{"compound": "bare Mo(110)", "system": "Mo(CO)6 adsorbed on a full inhibitor layer of hexanethiol (bound by HexSH → C6H13* + S* + ½ H2; 2.6 per nm²), 1.54 nm² cell, gas at 10 Pa", "method": "transition-state theory on rev-vdW-DF2//r²SCAN+rVV10", "remark": "not checked against measurements; with estimated vibrations", "log10(equilibrium coverage) of the molecularly adsorbed species at 250 °C, as a fraction of sites and with reactions neglected": -8.6}
{"compound": "gas-phase dissociative electron attachment e⁻ + SnMe3(OPh) → SnMe2(OPh)⁻ + CH3", "method": "B2GP-PLYP-D3(BJ)//ωB97X-D3(BJ)", "remark": "not checked against measurements", "thermochemical reaction threshold ΔE(0 K) [eV]": 0.50}
{"compound": "IrAl", "space_group": "Pm-3m", "system": "iridium atoms randomly occupying aluminum lattice sites, defect-to-lattice-site ratio 11.8:100, corresponding to 24% of the aluminum positions", "method": "GGA-PBEsol", "remark": "a cell changed shape, which a film might not allow", "ρ_calc [g/cm3]": 15.6, "(V − V_perfect)/V_perfect at equal number of lattice sites (uncertainty ≥ 0.5 pp) [%]": 2.9}
{"compound": "one Sn atom on a perfect, vacancy-free 1H-NbS2 ML sheet (freestanding)", "system": "at the saddle point for penetration through the sheet", "method": "rev-vdW-DF2", "distortion energy of the sheet [eV]": 5.47}
{"compound": "bixbyite scandium oxide", "system": "Al incorporated on the Sc sublattice, substitutional site 8a, coordination number 6 with O ligands, mean bond length at the site 2.12 Å", "method": "HSE", "remark": "the carriers may be the host's own; a charge may not be stable", "q_max (stable charge states) [e]": 2}
{"compound": "the gas-phase dissociation ZnF2 → ZnF + F", "method": "r²SCAN-D4//ωB97X-D3(BJ)", "remark": "not checked against measurements", "bond dissociation energy (BDE) at 0 K [eV]": 5.08}
{"compound": "InGaZnO4 with an amorphous structure", "system": "O atom (bonded to 2 Ga and 1 Zn; 2.81 Å from the defect) at interstitial H (charge -1; as H on metal; nearest metals Zn at 1.6 Å, Ga at 1.7 Å, Zn at 3.0 Å, Zn at 3.2 Å and Ga at 3.3 Å)", "method": "HSE06 on r²SCAN geometries", "remark": "such values missed their lab check; a learned potential made the glass; usually not the lowest form at this charge", "¹⁷O quadrupolar coupling constant C_Q [MHz]": 5.41}
{"compound": "Cl on O's site in amorphous In-Zn oxide (In:Zn = 5:1)", "system": "at an O site originally bonded to In at 2.04 Å, In at 2.11 Å, In at 2.15 Å, Fermi level at the conduction band minimum, against ½Cl2 and ½O2", "method": "HISS", "remark": "a learned potential made the glass; not checked against measurements; one site in one model", "E_form, charge state +1 [eV]": 0.99}